Simulation summary

Crystal & Space group & Case & Functional & Remark & Result \\
\hline
manganese aluminum boride MnAlB & C2/m & (001) in-plane biaxial strain of +3.6% & PET-OMat-S (machine-learned potential) & - & energy relative to the unstrained cell 21.17 meV/atom; mean in-plane stress, positive in tension 8.500 GPa \\
Ti2CrN3 & I4/mmm & -0.75% biaxial strain in the (001) plane & DFT-PBEsol & - & energy relative to the unstrained cell 2.384 meV/atom; mean in-plane stress, positive in tension -5.369 GPa \\
In4Ga2Se5S & P3m1 & +2.4% uniaxial deformation along [1-100], cell otherwise fixed & HSE06+D3 & - & energy relative to the unstrained cell 2.740 meV/atom; uniaxial stress, positive in tension 1.553 GPa \\
Hf6NO & P-3 & under biaxial strain of +2% in the (0001) plane, other dimensions fixed & DFT-r2SCAN & doubtful & energy relative to the unstrained cell 15.64 meV/atom \\
In2SbAs & P-4m2 & +1% uniaxial strain along [110] & DFT-PBEsol & - & energy relative to the unstrained cell 0.292 meV/atom; uniaxial stress, positive in tension 0.360 GPa \\
tetragonal perovskite SrHfO3 & - & ε_[110] = -0.75%, uniaxial & SCAN+rVV10 & - & energy relative to the unstrained cell 0.755 meV/atom; uniaxial stress, positive in tension -2.204 GPa \\
β-InSe & P6_3/mmc & +3.38% [11-20]/[1-100] shear strain & rev-vdW-DF2 & - & energy relative to the unstrained cell 2.216 meV/atom; shear stress 0.695 GPa \\
Cu-Zn compound Cu4Zn5 & I4/mmm & (001) in-plane biaxial strain of +2% & DFT-PBEsol & doubtful & energy relative to the unstrained cell 1.836 meV/atom \\
triclinic CuWO4 & P-1 & (001) in-plane biaxial strain of +1.2% & PET-OMat-S (machine-learned potential) & - & energy relative to the unstrained cell 2.040 meV/atom; mean in-plane stress, positive in tension 2.248 GPa \\
Co4AgRu5 & P4/mmm & +2% uniaxial strain along [100] & DFT-r2SCAN & doubtful & energy relative to the unstrained cell 2.326 meV/atom; uniaxial stress, positive in tension 2.113 GPa \\
Ba-Cu-Sn-Bi compound Ba2Cu4Sn3Bi & P-4m2 & (100) in-plane biaxial strain of +1% & DFT-r2SCAN & - & energy relative to the unstrained cell 1.421 meV/atom; mean in-plane stress, positive in tension 0.950 GPa \\
Pt-Ag-Cu compound Pt3AgCu4 & Pmm2 & ε_[010] = -1%, uniaxial & EAM (force field) & - & energy relative to the unstrained cell 0.260 meV/atom; uniaxial stress, positive in tension -0.604 GPa \\
quartz (SiO2) & P3_221 & +1.5% [0001]/[11-20] shear strain & DFT-r2SCAN & - & energy relative to the unstrained cell 0.567 meV/atom; shear stress 0.895 GPa \\
yttrium aluminum chloride YAlCl6 & C2 & (001) in-plane biaxial strain of -1% & rev-vdW-DF2 & - & energy relative to the unstrained cell 1.391 meV/atom; mean in-plane stress, positive in tension -0.622 GPa \\
Co-Ni-Cu compound Co3Ni3Cu2 & Pmn2_1 & +1.5% [010]/[100] shear strain & EAM (force field) & - & energy relative to the unstrained cell 0.436 meV/atom; shear stress 0.825 GPa \\
V-Ru-Ir-Rh compound V2RuIrRh8 & C2/m & +3.6% [100]/[010] shear strain & SevenNet-0 (machine-learned potential) & - & energy relative to the unstrained cell 5.168 meV/atom; shear stress 3.303 GPa \\
tungsten molybdenum oxide W3MoO12 & I4mm & +2.4% uniaxial deformation along [100], cell otherwise fixed & PET-OMAD-S (machine-learned potential) & - & energy relative to the unstrained cell 12.00 meV/atom; uniaxial stress, positive in tension 11.23 GPa \\
Hf-Rh-Ru compound Hf5RhRu4 & P4/mmm & (001) in-plane biaxial strain of -1% & PET-OMat-S (machine-learned potential) & - & energy relative to the unstrained cell 3.777 meV/atom; mean in-plane stress, positive in tension -3.498 GPa \\
BaYAgSe3 & Cmcm & +2% biaxial strain in the (001) plane, other dimensions held & DFT-r2SCAN & - & energy relative to the unstrained cell 7.282 meV/atom; mean in-plane stress, positive in tension 2.117 GPa \\
Li2CN2 & I4/mmm & (001) in-plane biaxial strain of -0.5% & PET-OMat-S (machine-learned potential) & - & energy relative to the unstrained cell 0.125 meV/atom; mean in-plane stress, positive in tension -0.336 GPa \\
InGaPSb & P222_1 & (001) in-plane biaxial strain of +2% & DFT-r2SCAN & - & energy relative to the unstrained cell 5.574 meV/atom; mean in-plane stress, positive in tension 1.635 GPa \\
Cu-Al compound Cu5Al4 & I4/mmm & -3% uniaxial deformation along [100], cell otherwise fixed & EAM (force field) & - & energy relative to the unstrained cell 11.19 meV/atom; uniaxial stress, positive in tension -9.737 GPa \\
Ta-Ru-Co-Ga compound TaRuCoGa & F-43m & under biaxial strain of +2% in the (111) plane, other dimensions fixed & PET-OMat-S (machine-learned potential) & - & energy relative to the unstrained cell 16.73 meV/atom; mean in-plane stress, positive in tension 8.994 GPa \\
Co5Pd4Ni & P3m1 & -1% uniaxial strain along [1-100] & PET-OMat-S (machine-learned potential) & - & energy relative to the unstrained cell 0.850 meV/atom; uniaxial stress, positive in tension -2.110 GPa \\
Sc5Pt4Sn & P4/mmm & +2.4% uniaxial strain along [100] & MACE-MPA-0 (machine-learned potential) & - & energy relative to the unstrained cell 1.969 meV/atom; uniaxial stress, positive in tension 1.417 GPa \\
Ga4P2AsSb & P3m1 & under biaxial strain of +3% in the (0001) plane, other dimensions fixed & DFT-PBEsol & - & energy relative to the unstrained cell 19.77 meV/atom; mean in-plane stress, positive in tension 4.475 GPa \\
MgHCl & P6_3/mmc & (11-20) in-plane biaxial strain of +1.5% & PET-OMat-S (machine-learned potential) & - & energy relative to the unstrained cell 1.339 meV/atom; mean in-plane stress, positive in tension 0.732 GPa \\
BaGeAs2O8 & C2/m & under biaxial strain of +1.6% in the (001) plane, other dimensions fixed & PET-OMAD-S+D3(BJ) (machine-learned potential) & - & energy relative to the unstrained cell 4.394 meV/atom; mean in-plane stress, positive in tension 3.104 GPa \\
Cr-Co-Sn compound Cr2Co3Sn2 & R3m & (0001) in-plane biaxial strain of +1% & CHGNet 0.3.0 (machine-learned potential) & - & energy relative to the unstrained cell 1.413 meV/atom; mean in-plane stress, positive in tension 1.447 GPa \\
Hg2GeTe4 & I-4 & under biaxial strain of -3% in the (100) plane, other dimensions fixed & DFT-PBEsol & - & energy relative to the unstrained cell 14.09 meV/atom; mean in-plane stress, positive in tension -2.525 GPa \\
La-Y-Ag-Zn compound LaYAg3Zn & Cm & under biaxial strain of +2% in the (100) plane, other dimensions fixed & SevenNet-l3i5 (machine-learned potential) & - & energy relative to the unstrained cell 7.103 meV/atom; mean in-plane stress, positive in tension 2.354 GPa \\
Sc-Rh-Pd compound Sc5RhPd4 & P4/mmm & (100) in-plane biaxial strain of +1% & DFT-r2SCAN & doubtful & energy relative to the unstrained cell 2.389 meV/atom \\